Computed values

TaNb2W2Mo [Amm2] by PET-OMAD-S (machine-learned potential) => Voigt–Reuss–Hill shear modulus 67.93 GPa, polycrystalline Young's modulus (Hill) 184.4 GPa, VRH Poisson's ratio 0.357, longitudinal acoustic velocity (polycrystalline average) 4.681 km/s, vt (polycrystal) 2.207 km/s, θD from elastic constants 290.6 K
Ba2LiAuO4 [P4/mmm] by SevenNet-l3i5 (machine-learned potential) => Voigt–Reuss–Hill shear modulus 35.72 GPa, polycrystalline Young's modulus (Hill) 91.52 GPa, VRH Poisson's ratio 0.281, longitudinal acoustic velocity (polycrystalline average) 4.172 km/s, vt (polycrystal) 2.302 km/s, θD from elastic constants 298.7 K
trigonal InAl2As2Bi [P3m1, trigonal] by PBEsol => Voigt–Reuss–Hill shear modulus 26.57 GPa, polycrystalline Young's modulus (Hill) 68.60 GPa, elastic stiffness c11 94.54 GPa, elastic stiffness c12 38.28 GPa, elastic stiffness c13 30.16 GPa, elastic stiffness c33 106.0 GPa
orthorhombic Ti2MnB2 [Cmmm, orthorhombic] by SevenNet-0 (machine-learned potential) => Voigt–Reuss–Hill shear modulus 114.5 GPa, polycrystalline Young's modulus (Hill) 300.5 GPa, VRH Poisson's ratio 0.312, longitudinal acoustic velocity (polycrystalline average) 8.694 km/s, vt (polycrystal) 4.543 km/s, θD from elastic constants 695.2 K
orthorhombic TiWN2 [Pmm2, orthorhombic] by PET-OMAD-S (machine-learned potential) => Voigt–Reuss–Hill shear modulus 211.3 GPa, polycrystalline Young's modulus (Hill) 517.6 GPa, VRH Poisson's ratio 0.225, longitudinal acoustic velocity (polycrystalline average) 7.315 km/s, vt (polycrystal) 4.360 km/s, θD from elastic constants 673.8 K
MnPtCu2 [I4/mmm] by PET-OMat-S (machine-learned potential) => Voigt–Reuss–Hill shear modulus 60.94 GPa, polycrystalline Young's modulus (Hill) 160.6 GPa, elastic stiffness c11 198.4 GPa, elastic stiffness c12 129.7 GPa, elastic stiffness c13 120.2 GPa, elastic stiffness c33 188.8 GPa
Sn2GeSi [P-4m2] by SOGGA => Voigt–Reuss–Hill shear modulus 33.88 GPa, polycrystalline Young's modulus (Hill) 85.09 GPa, elastic stiffness c11 108.5 GPa, elastic stiffness c12 24.17 GPa, elastic stiffness c13 42.13 GPa, elastic stiffness c33 88.65 GPa
tetragonal ordered In0.75Al0.25As [I-42m, tetragonal] by PBEsol => Voigt–Reuss–Hill shear modulus 29.50 GPa, polycrystalline Young's modulus (Hill) 75.98 GPa, elastic stiffness c11 85.79 GPa, elastic stiffness c12 46.70 GPa, elastic stiffness c13 46.79 GPa
cubic Ba3MgN [Pm-3m, cubic] by PET-MAD-S 1.6 (machine-learned potential) => Voigt–Reuss–Hill shear modulus 17.37 GPa, polycrystalline Young's modulus (Hill) 43.78 GPa, elastic stiffness c11 64.52 GPa, elastic stiffness c12 13.32 GPa, elastic stiffness c44 13.34 GPa, VRH Poisson's ratio 0.260
hexagonal Zr3Cu2NiGa3 [P-62m, hexagonal] by PET-OMat-S (machine-learned potential) => Voigt–Reuss–Hill shear modulus 62.87 GPa, polycrystalline Young's modulus (Hill) 161.0 GPa, elastic stiffness c11 196.8 GPa, elastic stiffness c12 69.93 GPa, elastic stiffness c13 100.7 GPa, elastic stiffness c33 162.1 GPa
monoclinic BiSb3Se2Te4 [Pm, monoclinic] by PET-OMAD-S+D3(BJ) (machine-learned potential) => Voigt–Reuss–Hill shear modulus 20.71 GPa, polycrystalline Young's modulus (Hill) 54.16 GPa, ω_max(Γ) of the simulation cell 172.1 1/cm, enthalpy of mixing ΔH_mix from the R-3m end members Sb2SeTe2 and Bi2SeTe2 0.133 meV atom⁻¹, VRH Poisson's ratio 0.307
orthorhombic TaW5 [Cmmm, orthorhombic] by MACE-MPA-0 (machine-learned potential) => Voigt–Reuss–Hill shear modulus 139.6 GPa, polycrystalline Young's modulus (Hill) 370.3 GPa, VRH Poisson's ratio 0.326, longitudinal acoustic velocity (polycrystalline average) 5.389 km/s, vt (polycrystal) 2.737 km/s, θD from elastic constants 359.9 K
PdO2F [C2221] by PET-OMat-S (machine-learned potential) => Voigt–Reuss–Hill shear modulus 21.89 GPa, polycrystalline Young's modulus (Hill) 55.64 GPa, VRH Poisson's ratio 0.271, longitudinal acoustic velocity (polycrystalline average) 3.623 km/s, vt (polycrystal) 2.031 km/s, θD from elastic constants 291.4 K
Mg2CdZn2O5 [I-4m2] by MACE-MPA-0 (machine-learned potential) => Voigt–Reuss–Hill shear modulus 35.45 GPa, polycrystalline Young's modulus (Hill) 95.90 GPa, elastic stiffness c11 176.4 GPa, elastic stiffness c12 56.73 GPa, elastic stiffness c13 96.28 GPa, elastic stiffness c33 126.2 GPa
K2TeSOF4 [Cm] by PBEsol => Voigt–Reuss–Hill shear modulus 6.82 GPa, polycrystalline Young's modulus (Hill) 17.68 GPa, VRH Poisson's ratio 0.297, longitudinal acoustic velocity (polycrystalline average) 2.815 km/s, vt (polycrystal) 1.513 km/s
orthorhombic KLi2Sb [Pmmn, orthorhombic] by PET-OMAD-S+D3(BJ) (machine-learned potential) => Voigt–Reuss–Hill shear modulus 19.15 GPa, polycrystalline Young's modulus (Hill) 43.85 GPa, VRH Poisson's ratio 0.145, longitudinal acoustic velocity (polycrystalline average) 3.922 km/s, vt (polycrystal) 2.528 km/s, θD from elastic constants 285.6 K
Ba2PbSnSe3S [Pm] by optB88-vdW => Voigt–Reuss–Hill shear modulus 21.96 GPa, polycrystalline Young's modulus (Hill) 55.46 GPa, VRH Poisson's ratio 0.263, longitudinal acoustic velocity (polycrystalline average) 3.533 km/s, vt (polycrystal) 2.003 km/s
trigonal ordered Zn0.5Hg0.5S [P3m1, trigonal] by LDA => Voigt–Reuss–Hill shear modulus 23.03 GPa, polycrystalline Young's modulus (Hill) 62.45 GPa, elastic stiffness c11 96.91 GPa, elastic stiffness c12 54.76 GPa, elastic stiffness c13 53.73 GPa
tetragonal SrGa2Po4 [I422, tetragonal] by PET-MAD-S 1.6 (machine-learned potential) => Voigt–Reuss–Hill shear modulus 13.91 GPa, polycrystalline Young's modulus (Hill) 35.52 GPa, elastic stiffness c11 35.76 GPa, elastic stiffness c12 20.64 GPa, elastic stiffness c13 17.78 GPa, elastic stiffness c33 58.69 GPa
rhombohedral RbYIn2F6 [R3, rhombohedral] by PBEsol => Voigt–Reuss–Hill shear modulus 3.87 GPa, polycrystalline Young's modulus (Hill) 9.88 GPa, elastic stiffness c11 26.05 GPa, elastic stiffness c12 19.90 GPa, elastic stiffness c13 3.06 GPa
orthorhombic TeO2 [P212121, orthorhombic] by PBEsol => Voigt–Reuss–Hill shear modulus 28.38 GPa, polycrystalline Young's modulus (Hill) 61.85 GPa, VRH Poisson's ratio 0.090, longitudinal acoustic velocity (polycrystalline average) 3.263 km/s, vt (polycrystal) 2.190 km/s [experiment: TeO2 (P41212): Young's modulus = 45 GPa, Poisson's ratio = 0.33, transverse speed of sound = 0.617 km/s (slow shear wave); TeO2 (paratellurite, P41212): shear modulus = 19 GPa (298 K, isotropic average); TeO2 (tetragonal, P41212): longitudinal speed of sound = 3.472 km/s (293 K, Hill average from single-crystal constants, ultrasonic pulse)]
cubic K2HgSe [Fm-3m, cubic] by PET-MAD-S 1.6 (machine-learned potential) => Voigt–Reuss–Hill shear modulus 8.33 GPa, polycrystalline Young's modulus (Hill) 21.74 GPa, elastic stiffness c11 27.23 GPa, elastic stiffness c12 14.34 GPa, elastic stiffness c44 9.88 GPa, VRH Poisson's ratio 0.306
tetragonal CoPt3 [I4/mmm, tetragonal] by EAM (force field) => Voigt–Reuss–Hill shear modulus 79.28 GPa, polycrystalline Young's modulus (Hill) 217.7 GPa, elastic stiffness c11 357.3 GPa, elastic stiffness c12 250.1 GPa, elastic stiffness c13 250.3 GPa, elastic stiffness c33 355.7 GPa
TiIrPtNi [Pmmm] by MACE-MPA-0 (machine-learned potential) => Voigt–Reuss–Hill shear modulus 137.2 GPa, polycrystalline Young's modulus (Hill) 348.8 GPa, VRH Poisson's ratio 0.271, longitudinal acoustic velocity (polycrystalline average) 5.465 km/s, vt (polycrystal) 3.061 km/s, θD from elastic constants 420.8 K
monoclinic ordered YSn0.25Ge0.75 [Cm, monoclinic] by MACE-MPA-0 (machine-learned potential) => Voigt–Reuss–Hill shear modulus 48.03 GPa, polycrystalline Young's modulus (Hill) 118.3 GPa, ω_max(Γ) of the simulation cell 200.1 1/cm, enthalpy of mixing ΔH_mix from the Cmcm end members YSn and YGe 24.37 meV atom⁻¹, VRH Poisson's ratio 0.232, longitudinal acoustic velocity (polycrystalline average) 4.813 km/s
orthorhombic HfW2Si6 [C222, orthorhombic] by PBEsol => Voigt–Reuss–Hill shear modulus 145.3 GPa, polycrystalline Young's modulus (Hill) 350.6 GPa, VRH Poisson's ratio 0.206, longitudinal acoustic velocity (polycrystalline average) 6.466 km/s, vt (polycrystal) 3.932 km/s, θD from elastic constants 536.2 K
monoclinic IrRh2Te3S6 [C2/m, monoclinic] by PET-OMAD-S (machine-learned potential) => Voigt–Reuss–Hill shear modulus 23.10 GPa, polycrystalline Young's modulus (Hill) 64.16 GPa, ω_max(Γ) of the simulation cell 386.6 1/cm, VRH Poisson's ratio 0.389, longitudinal acoustic velocity (polycrystalline average) 4.428 km/s, vt (polycrystal) 1.889 km/s
cubic GaVO4 [F-43m, cubic] by LDA+U => Voigt–Reuss–Hill shear modulus 18.17 GPa, polycrystalline Young's modulus (Hill) 51.45 GPa, elastic stiffness c11 116.1 GPa, elastic stiffness c12 94.50 GPa, elastic stiffness c44 25.75 GPa
rhombohedral InScO3 [R3c, rhombohedral] by PBEsol => Voigt–Reuss–Hill shear modulus 70.68 GPa, polycrystalline Young's modulus (Hill) 186.9 GPa, elastic stiffness c11 294.8 GPa, elastic stiffness c12 154.0 GPa, elastic stiffness c13 118.6 GPa
orthorhombic ordered Sn0.125Si0.875 [Pmm2, orthorhombic] by r2SCAN => Voigt–Reuss–Hill shear modulus 60.78 GPa, polycrystalline Young's modulus (Hill) 148.0 GPa, VRH Poisson's ratio 0.218, Vickers hardness (empirical model) 9.178 GPa, longitudinal acoustic velocity (polycrystalline average) 7.467 km/s
orthorhombic La2GaSn [Amm2, orthorhombic] by SevenNet-l3i5 (machine-learned potential) => Voigt–Reuss–Hill shear modulus 15.19 GPa, polycrystalline Young's modulus (Hill) 41.09 GPa, VRH Poisson's ratio 0.353, longitudinal acoustic velocity (polycrystalline average) 3.241 km/s, vt (polycrystal) 1.547 km/s, θD from elastic constants 165.8 K
orthorhombic Pt3Pd3Ag3CdIn2 [Cmm2, orthorhombic] by PET-OMat-S (machine-learned potential) => Voigt–Reuss–Hill shear modulus 44.85 GPa, polycrystalline Young's modulus (Hill) 120.8 GPa, VRH Poisson's ratio 0.346, longitudinal acoustic velocity (polycrystalline average) 3.879 km/s, vt (polycrystal) 1.881 km/s, θD from elastic constants 244.1 K